Calculated properties

r2SCAN+rVV10 gives Sc5Te (space group P4/mmm) a shear modulus G of 44 GPa and a Young's modulus E of 108 GPa.

r2SCAN+rVV10 gives Ba5Bi2O2 (space group C2/m) a shear modulus G of 15 GPa and a Young's modulus E of 38 GPa.

r²SCAN predicts that TmHg (space group Pm-3m) has a shear modulus G of 33 GPa and a Young's modulus E of 87 GPa.

r²SCAN gives BiNi7S16 (space group R-3) a shear modulus G of 50 GPa and a Young's modulus E of 125 GPa.

r²SCAN gives NiAs-type VP a shear modulus G of 110 GPa and a Young's modulus E of 255 GPa.

r²SCAN gives Bi6RuO12 (space group P-1) a shear modulus G of 25 GPa and a Young's modulus E of 69 GPa.

r2SCAN+rVV10 predicts that InVO4-I has a shear modulus G of 39 GPa and a Young's modulus E of 107 GPa.

r²SCAN gives CaPtIn5 (space group P4/mmm) a shear modulus G of 26 GPa and a Young's modulus E of 68 GPa.